[HSE06] Cr2WMoO8 (P2): calculated least direct gap = 1.60 eV